[GGA-PBEsol] ZnCd3S4 (Cm), 46% unlike-species pairs, P1 ordering: mean atomic volume = 23.3 Å^3/atom
[GGA-PBEsol] Mg2CdZnO4 (Pmm2): mean atomic volume = 10.4 Å^3/atom
[SevenNet-0 (machine-learned potential)] IrTiSi4 (R-3m), under an applied pressure of 2 GPa: mean atomic volume = 15.6 Å^3/atom
[GGA-PBEsol] ScNbSi2 (Pmn21): mean atomic volume = 16.1 Å^3/atom
[GGA-PBEsol] L12 NiAu3 (Pm-3m): mean atomic volume = 15.4 Å^3/atom
[PET-OMAD-S (machine-learned potential)] MgAl4GeN6 (Cm): mean atomic volume = 10.9 Å^3/atom
[PET-OMat-S (machine-learned potential)] LaNdBi2 (R-3m): mean atomic volume = 35.8 Å^3/atom
[PET-OMat-S (machine-learned potential)] BaPd2Bi2 (P4/mmm): mean atomic volume = 28.0 Å^3/atom
[GGA-PBE] SrAl2HfO6 (Imm2): mean atomic volume = 10.6 Å^3/atom
[GGA-PBE] Sr2HfZrO6 (Amm2): mean atomic volume = 14.4 Å^3/atom
[LDA] In6GaAlN8 (P3m1): mean atomic volume = 13.9 Å^3/atom
[rev-vdW-DF2] PbReS2Se2 (P3m1): mean atomic volume = 22.6 Å^3/atom